DFT results

HSEsol gives Al₂HfN₂ [C2/m] a N(E) within ~0.4 eV of EF of 0.249 states/eV per atom. DFT-r2SCAN gives Co₃Ge [Pm-3m] a calculated band gap of 0.00 eV. PET-OMat-S (machine-learned potential) gives YCo₃B₂ [P6/mmm] (P = 15 GPa) (remark: without LO-TO splitting) a highest-frequency Γ mode without LO–TO splitting of 674 cm-1. DFT-PBEsol predicts that CoPdPt₂N [P4/mmm] (remark: without LO-TO splitting) has a highest-frequency Γ mode without LO–TO splitting of 673 cm-1.